Simulation summary

Formula, Space group, Case, Theory, Remark, Result
"amorphous mixed oxide of indium, gallium and zinc in the atomic proportions 3:1:1", -, "O atom (of a hydroxyl; neighbours Zn at 1.97 Å (which has 4 O), Ga at 2.07 Å (5 O), Ga at 2.11 Å (5 O); H at 0.978 Å; 0.98 Å from the defect) at an O vacancy holding two H (charge +2; as one H on metal and a hydroxyl; the missing O was bonded to 1 In and 3 Zn; nearest metals In at 2.0 Å, Zn at 2.1 Å, Zn at 2.3 Å, Zn at 2.8 Å and Zn at 3.1 Å)", HSE06 on r2SCAN geometries, such values missed their lab check; a learned potential made the glass, quadrupole coupling C_Q of ¹⁷O -6.00 MHz; field-gradient asymmetry η 0.45
atomic O adsorbed on Si-terminated PtSi(011) (axes b < a < c), -, lateral cell area: 1.58 nm², r2SCAN+rVV10//rev-vdW-DF2, "not checked against measurements; the surface itself rearranges; lies above a mixture of thinner and denser layers in rev-vdW-DF2; may be far too high, as forms that rebuild the surface were set aside", "mean formation energy per adsorbate (10.1 per nm², against O2(g)) -2.94 eV"
reaction IrO(Cp)* → IrO* + (Cp)* on Ir(211), -, -, harmonic transition-state theory on r2SCAN+rVV10//rev-vdW-DF2, "the same calculation in rev-vdW-DF2 missed its lab check on barriers; no saddle, as the path falls straight to the products", "log10 of the forward rate constant in s⁻¹ (200 °C) 13.0; log10 of the forward rate constant in s⁻¹ (300 °C) 13.1; log10 of the forward rate constant in s⁻¹ (400 °C) 13.1; log10 of the backward rate constant in s⁻¹ (300 °C, per site at unit coverages) 3.9"
a-Si3N4 slab terminated by NH2 (4.3 nm⁻²) and NH (4.3 nm⁻²), -, "reaction N-H* + WOCl4 → N-WCl4(OH)*, slab cell with a surface area of 1.16 nm²", ωB97M-V//r2SCAN+rVV10, r2SCAN+rVV10 missed its lab check on barriers; its edge-sharing tetrahedra may be unusually reactive; one patch of a glass that a learned potential made; other bonds change too; the slab has a lower form, transition-state energy (relative to the separated reactants) -0.56 eV
ring fragment cyclo[CH(SiH)CHCHCHCH] bound to the Si-terminated (111) surface of C54-type TiSi2, -, -, rev-vdW-DF2, this method missed its lab check, "formation energy (against SiH4(g), CH4(g) and H2(g)) 5.24 eV"
"amorphous mixed oxide of indium, gallium and zinc in the atomic proportions 4:1:1", -, "In atom (bonded to 5 O; to 6 O without the defect; 2.28 Å from the defect) at an O vacancy holding one H (charge +1; as H on metal; the missing O was bonded to 1 In and 2 Ga; nearest metals Ga at 1.8 Å, In at 2.3 Å, Ga at 2.7 Å, In at 3.6 Å and In at 3.6 Å)", LAK on r2SCAN geometries, "such values missed their lab check, which had only other elements; a learned potential made the glass", quadrupole coupling C_Q of ¹¹⁵In 351 MHz
indium gallium zinc oxide, "P2/m, No. 10", "aluminum at the zinc position (Al_Zn), Ga and Zn ordered in rows, charge +1, Cs symmetry, local vibrational mode: the highest of 2", PBEsol at r2SCAN's lattice, "its lab check passed, but had no case like this; may lie within the host's longitudinal optical band", harmonic wavenumber 702 cm-1
cobalt disilicide, "Fm-3m, No. 225", "substrate-free layer, 3.1 nm thick, parallel to the (100) plane, 23 atomic layers, Si-terminated on both sides, T = 300 K, transport along [001]", r2SCAN meta-GGA, not checked against measurements, ballistic conductance per width (Fermi level shifted by -0.2 eV) 34.8 G₀/nm; ballistic conductance per width (Fermi level shifted by -0.1 eV) 32.6 G₀/nm; ballistic conductance per width (Fermi level shifted by +0.1 eV) 29.9 G₀/nm; ballistic conductance per width (Fermi level shifted by +0.2 eV) 28.2 G₀/nm
gas-phase reaction WBr3 → WBr2 + Br, -, -, PBE0-D3(BJ), not checked against measurements; a ground state's spin is unsure, reaction enthalpy at 298 K 363.6 kJ/mol; reaction entropy at 298 K and 1 bar 138 J/(mol K)
α-quartz silicon(IV) oxide, "P3_221, No. 154", "silver interstitial defect (Ag_i), charge +2, spin 1/2, about C2 symmetry, nucleus: O with 2 Si at 1.69 Å and 1 Ag at 2.06 Å, 2.06 Å from the atom with the most spin, mean of 2 alike", HSE06 hybrid DFT, -, principal ¹⁷O hyperfine value (smallest in size) -18.6 MHz; principal ¹⁷O hyperfine value (middle in size) -18.8 MHz; principal ¹⁷O hyperfine value (largest in size) -87.8 MHz; core-polarization part of the isotropic ¹⁷O hyperfine coupling 18.5 MHz
"SiH2Cl2/hydroxylated bixbyite In2O3(111), bridging OH density 3.4 nm⁻²", -, "coverage 0.56 per nm², reacted: split into SiHCl2 (on O) and H (on O), 1 Si-H bond opened", r2SCAN+rVV10, "not checked against measurements; electrons probably enter the slab's conduction band, so it's sensitive to the cell and method; other products may be lower", reactive adsorption energy from the gas (negative if exothermic) -1.33 eV
Br in place of one Mo atom in the top plane of the Mo(111) surface, -, Br relaxes off the site, BEEF-vdW on rescaled rev-vdW-DF2 geometries, "the same calculation in rev-vdW-DF2 missed its lab check on pure metals; metastable, as the impurity lies lower away from the site", "substitution energy (Br taken from gaseous HBr minus ½ H2, Mo returned to solid Mo) -1.45 eV; segregation energy (from the like site 5.2 Å deep, negative if this site is favored) -5.62 eV"
chlorotrimethylsilane on the bare GaAs(110) surface, -, "undissociated, 0.74 molecules/nm²", r2SCAN+rVV10, -, deformation energy of the surface 0.06 eV; deformation energy of the adsorbate 0.07 eV; interaction energy of the deformed adsorbate and surface -0.74 eV; nonlocal dispersion term of the adsorption energy -0.34 eV
an isolated pair of neutral Ni and In atoms, -, "lowest electronic state found, relative to the separate atoms", scalar-relativistic PBE0, not checked against measurements, interaction energy (0.3 Å apart) 8594.2 eV; interaction energy (0.35 Å apart) 5781.4 eV; interaction energy (0.4 Å apart) 4024.5 eV; interaction energy (0.45 Å apart) 2903.7 eV; interaction energy (0.5 Å apart) 2091.4 eV; interaction energy (0.6 Å apart) 1100.4 eV
elementary step NH2N* → NH2* + N* over the TiN(100) facet terminated by both nitrogen and titanium, -, -, optB88-vdW//rev-vdW-DF2, the same calculation in rev-vdW-DF2 missed its lab check, activation barrier from the adsorbed reactant 1.10 eV
single Mo adatom on the Cu_0.75In_0.25 top layer of Cu(100), -, -, r2SCAN+rVV10, functionals disagree on its spin; the added element's arrangement is assumed, distance to the nearest Cu atom (at the easiest hop's saddle) 2.46 Å; height above the clean surface's outermost atom (at the easiest hop's saddle) 1.65 Å; Bader charge (at the easiest hop's saddle) 0.31 e; magnitude of its Hirshfeld spin moment (at the easiest hop's saddle) 4.23 μB
CH2NH2(ads) → CHNH2(ads) + H(ads) on the Rh(111) surface, -, -, rev-vdW-DF2, this method missed its lab check, activation barrier from the adsorbed reactant 0.49 eV
amorphous Al2O3 with 7.2 OH per nm², -, "reaction O-H* + InMe3 → O-InMe2* + CH4 (InMe3 = trimethylindium), 1.11 nm² cell, gas at 10 Pa", transition-state theory on r2SCAN+rVV10, this method missed its lab check on sticking probabilities; one patch of a glass that a learned potential made; the slab has a lower form; with estimated vibrations, log10 of the reverse rate constant in s⁻¹ (250 °C) -2.8; log10 of the reaction probability per collision (250 °C) 0.0
"the aqueous conversion of C10H17N2O8⁺ (singlet, protonated at amine N ×2 and carboxyl O ×3) to C10H17N2O8⁺ (singlet, protonated at amine N and carboxyl O ×4)", -, "ligand, in any protonation state: ethylenediaminetetraacetate", LC-ωPBE-D3(BJ)/SMD//B3LYP-D4 with no outer waters, not checked against measurements, standard Gibbs energy change at 25 °C -0.8 kJ/mol
"freestanding Hf0.5Zr0.5O2 membrane with (111) faces and 5 cation layers, derived from the monoclinic P21/c polymorph", -, "alternating Hf and Zr planes, 1 O per surface per 49 Å² cell replaced by 2 F each", r2SCAN+rVV10, not checked against measurements, change from the bulk in the spacing between cation layers 1 and 2 (counted from the face with the higher vacuum level) 0.1 %; change from the bulk in the spacing between cation layers 2 and 3 (counted from the face with the higher vacuum level) 0.0 %; change from the bulk in the spacing between cation layers 3 and 4 (counted from the face with the higher vacuum level) 0.0 %; change from the bulk in the spacing between cation layers 4 and 5 (counted from the face with the higher vacuum level) 0.1 %
"oxygen interstitial defect in a-In-Zn-O, In/Zn = 1/2", -, "at a site where it rests at charge 0 as a peroxide ion, with O bonded to Zn at 2.04 Å, Zn at 2.05 Å, Zn at 2.11 Å, and O bonded to Zn at 2.01 Å, Zn at 2.02 Å, Fermi level at the conduction band minimum, against ½O2", HISS, "a learned potential made the glass; not checked against measurements, and a related check on crystals missed; one site in one model", formation energy (charge 0) 0.08 eV; formation energy (charge -2) -1.03 eV
silicon (100)-(2×1) with a single fluorine on each dimer atom, -, "etch step (*Si)2SiF2 + HF(g) → (*Si)SiF3 + *SiH (HF breaking the Si-Si back bond; once the site has reacted with 1 F2), A = 1.18 nm² per surface cell", r2SCAN+rVV10, -, Si-F distance at the transition state (a bond that the reaction forms) 1.82 Å; Si-H distance at the transition state (a bond that the reaction forms) 1.87 Å; F-H distance at the transition state (a bond that the reaction breaks) 1.10 Å; Si-Si distance at the transition state (a bond that the reaction breaks) 2.78 Å; lower bound on the transition state's imaginary frequency 662 cm-1
"Co (0001), bare", -, "reaction AlMe2(OiPr) → AlCH3* + CH3* + C3H7O* (in which further bonds part too; AlMe2(OiPr) = isopropoxodimethylaluminium), in-plane cell area 0.84 nm², pressure of the gas 10 Pa", transition-state theory on optB88-vdW//r2SCAN+rVV10, "r2SCAN+rVV10 missed its lab check on sticking probabilities; a higher saddle may lie on the way; a lower path may exist; other bonds change too; the product can fall back, so it assumes a further step that takes 1 s; with estimated vibrations", "log10 of the net rate per site in s⁻¹, ignoring competing reactions (150 °C) -1.1; log10 of the net rate per site in s⁻¹, ignoring competing reactions (250 °C) -1.1; log10 of the net rate per site in s⁻¹, ignoring competing reactions (350 °C) -2.0; log10 of the net rate per site in s⁻¹, ignoring competing reactions (450 °C) -3.7"
the gas-phase reaction Cu(hfac)2(py) → Cu(hfac)2 + pyridine, -, "hfac: hexafluoroacetylacetonato, py: pyridine", ωB97M-V//PBE0-D3(BJ), this method missed its lab check, bond dissociation enthalpy at 298 K 77.3 kJ/mol; Gibbs energy of reaction at 298 K and 1 bar 31 kJ/mol; Gibbs energy of reaction at 500 K and 1 bar -3 kJ/mol; Gibbs energy of reaction at 700 K and 1 bar -36 kJ/mol